Simulation summary

r2SCAN+SOC run on luzonite-type GaIn3As4 [P-43m], holes in the valence band (remark: The undoped crystal's own electrons and holes change the coefficient by 10 μV/K or more up to 10¹⁸ per cm³ at 300 K, up to 10¹⁹ at 600 K and up to 10¹⁹ at 900 K, and the second set's often at heavier doping and lower temperature too. Those values, of which some even have their sign reversed, hang on the gap, and on giving electrons and holes the same relaxation time. r2SCAN usually makes a gap too narrow. HSE06 gives these bands a gap of 0.48 eV) finished: thermoelectric power (TEP) at 600 K with doping of 1e+18 per cubic centimetre = -44 μV K⁻¹, thermoelectric power (TEP) at 600 K with doping of 1e+19 per cubic centimetre = 326 μV K⁻¹, thermoelectric power (TEP) at 600 K with doping of 1e+20 per cubic centimetre = 193 μV K⁻¹, thermoelectric power (TEP) at 600 K with doping of 1e+21 per cubic centimetre = 80 μV K⁻¹
r²SCAN run on HfMgBi2O6 [R3] finished: largest ωLO among the polar modes = 697 1/cm
r²SCAN run on CeFe2Si2 [I4/mmm] finished: √⟨u_c²⟩ of Ce at 298 K = 0.071 Å, u_rms of Ce perpendicular to c at 298 K = 0.064 Å, √⟨u_c²⟩ of Fe at 298 K = 0.067 Å, u_rms of Fe perpendicular to c at 298 K = 0.082 Å, √⟨u_c²⟩ of Si at 298 K = 0.076 Å, u_rms of Si perpendicular to c at 298 K = 0.074 Å
HSE06+SOC run on CaBaSi [Pnma], holes in the valence band finished: thermoelectric power (TEP) at 900 K with doping of 1e+18 per cubic centimetre = -160 μV K⁻¹, thermoelectric power (TEP) at 900 K with doping of 1e+19 per cubic centimetre = 388 μV K⁻¹, thermoelectric power (TEP) at 900 K with doping of 1e+20 per cubic centimetre = 347 μV K⁻¹, thermoelectric power (TEP) at 900 K with doping of 1e+21 per cubic centimetre = 167 μV K⁻¹
r²SCAN run on TbNaS2 [R-3m], at 300 K finished: lattice thermal conductivity κL of an individual 100 nm crystallite along the a axis = 3.9 W m⁻¹ K⁻¹, lattice contribution to the thermal conductivity along b within one grain of size 100 nm = 3.9 W m⁻¹ K⁻¹, c-axis κph within one 100 nm crystallite = 1.1 W m⁻¹ K⁻¹
r2SCAN+SOC run on Ag3InAs2O8 [C2/m] (remark: The undoped crystal's own electrons and holes change the coefficient by 10 μV/K or more up to 10¹⁸ per cm³ at 600 K and up to 10¹⁹ at 900 K, and the second set's often at heavier doping and lower temperature too. Those values, of which some even have their sign reversed, hang on the gap, and on giving electrons and holes the same relaxation time. r2SCAN usually makes a gap too narrow. HSE06 gives these bands a gap of 2.00 eV) finished: S (undoped, highest-σ direction, 600 K) = -608 μV K⁻¹, S (undoped, highest-σ direction, 900 K) = -424 μV K⁻¹, intrinsic thermopower along the second most conductive direction at 600 K = -628 μV K⁻¹, intrinsic thermopower along the second most conductive direction at 900 K = -430 μV K⁻¹, thermoelectric power of the undoped crystal along its least conducting principal axis at 600 K = -611 μV K⁻¹, thermoelectric power of the undoped crystal along its least conducting principal axis at 900 K = -423 μV K⁻¹
r²SCAN run on Bi6ZnO16S2 [C2] (remark: signs depend on the cell's orientation) finished: clamped-ion electro-optic coefficient r32 = 0.22 pm/V, clamped-ion electro-optic coefficient r43 = 0.23 pm/V, clamped-ion electro-optic coefficient r22 = 0.21 pm/V, clamped-ion electro-optic coefficient r61 = -0.20 pm/V, clamped-ion electro-optic coefficient r52 = -0.06 pm/V, clamped-ion electro-optic coefficient r63 = -0.06 pm/V
r2SCAN+SOC run on strontium scandate (SrSc2O4) [Pnma], conduction-band electrons finished: thermoelectric power (TEP) at 600 K with doping of 1e+18 per cubic centimetre = -584 μV K⁻¹, thermoelectric power (TEP) at 600 K with doping of 1e+19 per cubic centimetre = -387 μV K⁻¹, thermoelectric power (TEP) at 600 K with doping of 1e+20 per cubic centimetre = -199 μV K⁻¹, thermoelectric power (TEP) at 600 K with doping of 1e+21 per cubic centimetre = -61 μV K⁻¹